Computed values

We ran r2SCAN+rVV10 on the fluorinated (111) facet of bixbyite-structured In2O3 carrying 3.4 bridging fluorine atoms per square nanometer, after taking up 0.6 HF per square nanometer (simulation cell with a 1.78 nm² cross-section parallel to the surface) (remark: from a provisional projection) and found that its initial-state average ICOHP of the back bonds to In left unbroken, for surface O that gains 1 added H neighbors is -4.26 eV and its avg. ICOHP (O–In back bonds, intact), after modification, surface O bound to 1 added H is -2.58 eV. When the previously adsorbate-free (110) face of InP loaded with 6.1 HF per square nanometer (simulation cell with a 1.47 nm² cross-section parallel to the surface) is calculated with r2SCAN+rVV10 (remark: from a provisional projection), the initial-state average ICOHP of the back bonds to In left unbroken, for surface P that gains 1 added H neighbors is -4.80 eV and the avg. ICOHP (P–In back bonds, intact), after modification, surface P bound to 1 added H is -4.32 eV.